DFT results

Mg2GeSe4 [Pnma], on the r2SCAN structure
functional: LC-ωPBE
computed Eg^dir: 7.25 eV
experiment: band gap 2.02 eV (orthorhombic, single crystal)